Computed values

Task: estimate the DFT-r2SCAN result for monoclinic SnZnNi4 in C2/m.
Answer: reflectance (450 nm) 44 %, reflectance (550 nm) 48 %, reflectance (633 nm) 57 % and reflectance (650 nm) 59 %

Q: What does DFT-r2SCAN give for orthorhombic Sn3AlSr4 in Pmm2?
A: The reflectance (450 nm) is 41 %, the reflectance (550 nm) is 46 %, the reflectance (633 nm) is 41 % and the reflectance (650 nm) is 40 %.

Task: estimate the DFT-r2SCAN result for rhombohedral Zn4Rh3 in R-3.
Answer: reflectance (450 nm) 52 %, reflectance (550 nm) 57 %, reflectance (633 nm) 57 % and reflectance (650 nm) 57 %

Q: What does DFT-r2SCAN give for Ta3Mo in Cmmm?
A: The reflectance (450 nm) is 49 %, the reflectance (550 nm) is 48 %, the reflectance (633 nm) is 52 % and the reflectance (650 nm) is 54 %.

Q: What does DFT-r2SCAN give for monoclinic Al2AuPd6 in C2/m?
A: The reflectance (450 nm) is 55 %, the reflectance (550 nm) is 60 %, the reflectance (633 nm) is 61 % and the reflectance (650 nm) is 62 %.

Task: estimate the DFT-r2SCAN result for tetragonal InRhY2 in P4/mmm.
Answer: reflectance (450 nm) 44 %, reflectance (550 nm) 46 %, reflectance (633 nm) 47 % and reflectance (650 nm) 48 %

Task: estimate the r2SCAN+rVV10 result for tetragonal BiAm2 in I4/mmm.
Answer: reflectance (450 nm) 37 %, reflectance (550 nm) 35 %, reflectance (633 nm) 33 % and reflectance (650 nm) 33 %

Q: What does DFT-r2SCAN give for NdNi2As2 in P4/nmm?
A: The reflectance (450 nm) is 48 %, the reflectance (550 nm) is 50 %, the reflectance (633 nm) is 48 % and the reflectance (650 nm) is 48 %.

Task: estimate the DFT-r2SCAN result for monoclinic InPd3Ti in C2/m.
Answer: reflectance (450 nm) 54 %, reflectance (550 nm) 57 %, reflectance (633 nm) 58 % and reflectance (650 nm) 59 %

Q: What does DFT-r2SCAN give for monoclinic In2Au8Cu in C2/m?
A: The reflectance (450 nm) is 60 %, the reflectance (550 nm) is 66 %, the reflectance (633 nm) is 75 % and the reflectance (650 nm) is 77 %.

Q: What does DFT-r2SCAN give for tetragonal Pd4YSi2 in P4_2/mnm?
A: The reflectance (450 nm) is 48 %, the reflectance (550 nm) is 54 %, the reflectance (633 nm) is 60 % and the reflectance (650 nm) is 62 %.

Q: What does DFT-r2SCAN give for rhombohedral InPtGe in R-3m?
A: The reflectance (450 nm) is 56 %, the reflectance (550 nm) is 50 %, the reflectance (633 nm) is 57 % and the reflectance (650 nm) is 59 %.